Simulation summary

Compound & Case & Theory & Harmonic wavenumber of the highest-frequency mode [cm-1] \\
\hline
aqueous [Cr(NH$_3$)(OH)(H$_2$O)$_4$]²⁺ ion & S = 3/2 state in an octahedral environment & B3LYP-D4/C-PCM with no outer waters & 3804 \\